[DFT (r2SCAN)] Rb5TlC2O6F2 in No. 6 (remark: doubtful: the cell and its end members may not have kept one structure): mixing enthalpy with respect to P63/m Tl3CO3F and P63/m Rb3CO3F = -7.885 meV per atom
[SevenNet-0 (machine-learned potential)] RbTl2CO3F in No. 11 (remark: doubtful: the cell and its end members may not have kept one structure): mixing enthalpy with respect to P63/m Tl3CO3F and P63/m Rb3CO3F = -15.77 meV per atom